DFT results

GGA-PBEsol predicts that the point defect Zn_Ga in trigonal GaBP2 (P3m1, No. 156) (1 out of 9) has a lattice constant a of 3.464 Å, a lattice constant c of 5.934 Å, a mean distance from the doped site to its 4 nearest neighbours of 2.252 Å and a change in volume per atom of -0.876 %.
GGA-PBE gives tetragonal GeCu2O4 (I-42m, No. 121) a lattice constant a of 5.292 Å, a lattice constant c of 6.191 Å, a density of 5.052 g/cm³, a mean distance to the nearest neighbour of 1.853 Å and a shortest distance between two atoms of 1.802 Å.